Calculated properties

A nanosheet of W2MoTe2SSe3 (biaxially strained in plane by +0.75%) was studied in PBEsol, where its average electron effective mass equals 0.43 m_e.
Experiment gives Ti3C2Ge (MAX phase, P63/mmc) at ambient pressure a band gap of 0 eV (a metal, no gap). 312 MAX phase Ti3C2Ge (at a pressure of 3 GPa) was studied in PBE, where its calculated band gap E_g equals 0.00 eV.
Within PBE, PdCrO2 (space group C2/m) ((010) biaxial strain, ε = -2.25%) (remark: doubtful) is found to have a strain energy of 14.73 meV/atom.
C14 ZrMn2 (NM calculation) was studied in rSCAN, where its electronic density of states near the Fermi level (within about 0.4 eV) equals 1.275 states/eV per atom.
FeCo2NiB2 (space group Fmm2) ((100) biaxial strain, ε = -1%) was studied in PBEsol, where its electronic density of states near the Fermi level (within about 0.2 eV) equals 0.993 states/eV per atom, its spin polarisation near the Fermi level equals -47.95 %, its largest single-site spin moment (m_max) equals 1.803 Bohr magnetons, its strain energy equals 2.418 meV/atom and its ⟨σ_∥⟩ (tension positive) equals -4.556 GPa.
LaAl3O6 (space group R3) (on the lattice of InAl3O6) was studied in PBE, where its stiffness matrix element C33 equals 392.3 GPa, its stiffness matrix element C44 equals 92.61 GPa, its isotropic Poisson ratio (VRH) equals 0.280, its longitudinal sound speed in the polycrystalline material equals 8.531 km s⁻¹, its polycrystalline shear wave velocity equals 4.720 km s⁻¹ and its elastic-constant Debye temperature T_D equals 733.2 K.
Experiment gives NiF2 (P42/mnm) an ordered moment of 2 μB (tetragonal, for Ni, 23 K). Within r²SCAN, rutile nickel difluoride is found to have a largest single-site spin moment (m_max) of 1.704 Bohr magnetons.
Within SevenNet-0 (machine-learned potential), a nanosheet of MoReS4 is found to have an E_form of -0.66 eV per atom.